Simulation summary

## beta-Si3N4 (P63/m), C on Si's site next to Ti on Si's site, net spin 0 μB at charge 0 and 1 μB at charge -1, in a metastable form at charge 0
HISS results
offset ΔQ of the potential energy curve minima for charge states 0 and -1: 0.96 amu^½ Å
maximum atomic displacement between charge states 0 and -1: 0.08 Å

## monoclinic HfO2 (P21/c), Nb on Hf's site next to Si on Hf's site, charge -1, spin 1, about C1 symmetry, nucleus: O with 1 Si at 1.86 Å, 2 Hf at 2.23 to 2.36 Å and 1 Nb at 2.24 Å, 2.24 Å from the atom with the most spin
PBEsol on HSE06 geometries results
¹⁷O isotropic hyperfine coupling constant: -3.13 MHz
anisotropic ¹⁷O hyperfine coupling constant b (A∥ = a + 2b): 1.29 MHz
electric quadrupole interaction constant eQV_zz/h of O-17: -3.69 MHz
net unpaired spin inside the atomic Voronoi polyhedron: 0.051 electrons

## amorphous In-Ga-Zn oxide (In:Ga:Zn = 2:3:1), H atom (of a hydroxyl; nearest O at 1.023 and 1.49 Å; its O has Ga at 1.86 Å (which has 4 O), In at 2.11 Å (6 O)) at interstitial H (charge +1; as a hydroxyl; nearest metals Ga at 2.3 Å, In at 2.6 Å, In at 2.7 Å, In at 2.9 Å and In at 2.9 Å)
LAK on r2SCAN geometries results
remark: such values missed their lab check, which had only other elements; a learned potential made the glass
²H quadrupolar coupling constant (C_Q): 0.139 MHz
η_Q: 0.19

## bare TiN(100), ordered monolayer of the phosphonic acid C7H9O3P (R-PO(OH)2 → RPO3H* + ½ H2, R = benzyl), 3.2 molecules per nm², 2 per cell
rev-vdW-DF2 results
mean molecule–substrate bond count: 2 per molecule
mean bonding distance between oxygen in the molecule and titanium in the surface: 2.09 Å

## cubic indium(III) oxide, aluminum–magnesium complex (Al_In–Mg_In), charge 0, spin 1/2, on the In site with 6 O at a mean 2.18 Å and the In site with 6 O at a mean 2.19 Å, about C1 symmetry, nucleus: In with 6 O at 2.10 to 2.28 Å, 4.67 Å from the atom with the most spin
hybrid DFT (HSE06) results
remark: a lower, rearranged state exists; the isotropic part lacks core polarization
¹¹⁵In isotropic hyperfine constant: -52.2 MHz
¹¹⁵In dipolar hyperfine coupling T (A∥ = A_iso + 2T): 3.27 MHz

## third saddle point along the aqueous-phase hydrolysis of the Si-N bond of the SiF3-N(SiH3)2 cluster (silicon nitride model), 4 further explicit waters, in pure water, associative path; at this point: H transfer
B3LYP-D4/C-PCM results
Si–N(leaving group) distance: 1.827 Å
unsigned wavenumber of the imaginary mode: 1026 1/cm

## TaCl5 adsorbate on a fluorinated anatase TiO2(101) slab with 5.2 nm⁻² terminal F and 5.2 nm⁻² bridging F, coverage 0.86 per nm², intact
RPBE-D3//r2SCAN+rVV10 results
remark: not checked against measurements
adsorption energy (negative if bound): -0.48 eV

## pristine Ru(0001), ordered monolayer of C6H6O (R-OH → RO* + ½ H2, R = phenyl), 3.97 molecules per nm², 2 per cell
BEEF-vdW on rev-vdW-DF2 geometries results
remark: not checked against measurements; a ring has leant over, and binds through its carbons
SAM formation energy per molecule vs the unfunctionalized surface and gas-phase precursor (negative if exothermic): -0.83 eV

## monoclinic ZrO2 (P21/c), Ge on Zr's site next to Hf on Zr's site, charge +1, spin 1/2, about C1 symmetry, nucleus: Zr with 7 O at 2.03 to 2.22 Å, 2.22 Å from the atom with the most spin
r2SCAN on HSE06 geometries results
quadrupole interaction constant eQV_zz/h for zirconium-91: -36.2 MHz
net unpaired spin inside the atomic Voronoi polyhedron: -0.011 electrons

## SiO2/4H-SiC(11-20) stack, C atom (bonded to 3 C at 1.56 to 1.57 Å; 0.5 Å from the defect's centre; 6.5 Å into the 4H-SiC from the interface) at a Si vacancy (charge +1; spin moment 1 μB; 6.8 Å into the 4H-SiC from the interface) in a stack
HSE06 ΔSCF results
remark: atoms' shifts narrowly missed their lab check; one small model of the interface; the mean of any spin-split line; atoms move off their sites
C 1s CLS vs. the same atom with the defect absent: 2.65 eV

## substitutional Zr on the Mo site with an adjacent H adatom in freestanding single-layer 2H-MoSe2
dielectric-dependent range-separated hybrid r2SCAN results
remark: depends on the cell's size; the same atoms are lower as another defect; a charge is only barely stable; such values missed their lab check
(+/0) charge transition level above the VBM: 0.11 eV
(+/0) charge transition level below the CBM: 2.32 eV
Fermi-level position of the +1/0 charge-state transition, with the vacuum level as zero: -5.87 eV

## thermal ALD of TiSi2 on Si/Ti-terminated C54-TiSi2(131) (axes a < b < c) from TiBr4, then Si3H8, doses: 10 Pa for 2 s then 100 Pa for 10 s, with 5 s purges
a mean-field microkinetic model on r2SCAN+rVV10//rev-vdW-DF2 (worse than guessing on published processes) results
remark: this model missed its lab check; some by-products' volatility is assumed; no growth of TiSi2; that may be false, as this functional puts deposition too far uphill
net Si gain per ALD cycle at a substrate temperature of 400 °C: -0.029 atoms/nm²
net Ti gain per ALD cycle at a substrate temperature of 400 °C: -0.014 atoms/nm²

## wurtzite AlN with Mg on 25% of the cation sites and Sn on 25% of the cation sites, stress-free, one quasi-random Al24Mg12Sn12N48 cell, uniform polarization reversal through the layered hexagonal structure
r2SCAN+rVV10 results
remark: not checked against measurements
polarisation switching barrier: 203.0 meV per formula unit
energy of the switched state relative to the initial state, with the dopant sites unchanged: 0.7 meV per formula unit
spontaneous polarisation along c, taken as half the switched charge: 121.3 μC/cm²

## pristine Mo(110), reacted WCl6 (split into Cl2W (on Mo) and 4 × Cl (on Mo)), coverage 0.89 per nm²
r2SCAN on r2SCAN+rVV10 geometries results
remark: other products may be lower
work function after adsorption: 4.71 eV

## Nb adatom on a free-standing 1T-SnS2 monolayer with a nearest-neighbour S divacancy across the layer, one vacancy in the top and one in the bottom face, where it lands, in a periodic sheet of 46 atoms
r2SCAN+rVV10 results
HOMO energy referenced to vacuum at the atom-bearing face: -5.83 eV
LUMO energy relative to the vacuum level on the atom's side: -4.99 eV

## cobalt aluminide (Pm-3m), unsupported nanowire of diameter 1.91 nm with its axis along [110], made, 102 atoms per repeat, as Al51Co51
DFT-PBEsol results
N_broken/N_bulk for bonds no longer than 2.93 Å in the ideal cut: 13 %
fraction of undercoordinated atoms in the ideal bulk-cut structure: 43 %

## amorphous SiO2 surface at a coverage of 4.1 OH per nm², O atom (in a molecule with no bond to the surface; bonded to C and Si; accepting an H bond from O; one of 2 alike) of intact adsorbed Si(nPr)(OMe)3, coverage 0.69 per nm²
r2SCAN ΔSCF on r2SCAN+rVV10 geometries results
remark: not checked against measurements; one small patch, and a learned potential made the glass; the surface is metastable, as it has a lower form
core-level O 1s binding-energy shift (relative to O bonded to C and Si in gaseous Si(nPr)(OMe)3): 0.32 eV

## bare Ir(111), ordered monolayer of the alcohol C18H38O (R-OH → RO* + ½ H2, R = octadecyl), 4.49 molecules per nm², 2 per cell
optB88-vdW on rev-vdW-DF2 geometries results
remark: this kind of calculation missed its lab check; such changes were mostly too negative; noisy by about 0.05 eV
work function shift ΔΦ on coating: -1.66 eV

## rock-salt MgO with 4 Y for Mg and 2 Mg vacancies per 16 formula units, lowest arrangement found, stress-free, space group C2, pseudocubic axes a ≤ b ≤ c
DFT (LDA) results
remark: the same calculation in PBEsol on the r2SCAN+rVV10 structure missed its lab check
optical dielectric constant along the a axis: 3.56
ion-clamped dielectric constant along b: 3.60
ε^∞_cc: 3.60

## single N atom inserted into amorphous Ta50N32O18, mean over cells
r2SCAN on a learned potential's geometries results
remark: a learned potential made the glass; too high, as those sites weren't relaxed in DFT
median relative energy of the remaining sites above the ground-state site: 4.07 eV

## amorphous Al3O3N, reaction Al-O + HBr → Al-Br + H-O of one molecule with one Al-O bond, at one 1.76 Å bond picked as typical, with the attacked Al bonded to 2 O and 2 N, and the leaving O to 3 Al at angles of 93° and 137° to the bond, at the transition state
r2SCAN+rVV10 results
remark: a learned potential made the glass; other bonds change too; the attacked bond doesn't fully break
Bader charge on Al at the site of attack: 2.43 e
partial charge (Bader) on the leaving O: -1.61 e
net atomic charge of the molecule's Br from Bader analysis: -0.41 e
QTAIM charge of the transferred H atom: 0.28 e

## the reaction CH2C(CH2)N* → CH2C(CH)N* + H* on Al/Cu-terminated η2-CuAl(001) (axes b < c < a)
harmonic transition-state theory on optB88-vdW//rev-vdW-DF2 results
remark: the same calculation in rev-vdW-DF2 missed its lab check on barriers
base-10 logarithm of the forward reaction rate constant in s⁻¹ at 200 °C: -6.9
base-10 logarithm of the forward reaction rate constant in s⁻¹ at 300 °C: -3.4
base-10 logarithm of the forward reaction rate constant in s⁻¹ at 400 °C: -0.9

## a-In–Ga–Zn–O with cation ratio In:Ga:Zn = 1:3:6, Ga atom (bonded to 4 O; 3.95 Å from the defect) at interstitial H (charge -1; as H on metal; nearest metals Zn at 1.7 Å, Zn at 1.9 Å, Zn at 2.0 Å, Zn at 3.1 Å and Zn at 3.4 Å)
LAK on r2SCAN geometries results
remark: such values missed their lab check; a learned potential made the glass; usually not the lowest form at this charge; includes a lasting rearrangement of the glass; the sign means little, as η is near 1
C_Q (e²qQ/h) of ⁷¹Ga: 13.9 MHz

## amorphous In-Ga-Zn oxide (In:Ga:Zn = 1:2:1), Ga atom (bonded to 4 O; 3.70 Å from the defect) at interstitial H (charge -1; as H on metal; nearest metals Zn at 1.6 Å, Zn at 1.8 Å, Zn at 2.9 Å, In at 3.3 Å and Ga at 3.5 Å)
DFT (r2SCAN) results
remark: not checked against measurements; a learned potential made the glass; usually not the lowest form at this charge; includes a lasting rearrangement of the glass; without the cell's charged background, about 0.2 eV higher per unit of positive charge; with the core hole its sign may differ
Ga 1s binding energy shift in the initial-state approximation, relative to the Ga mean in the pristine film: -0.32 eV
initial-state chemical shift of the Ga 1s XPS binding energy from the same atom's defect-free value: -0.04 eV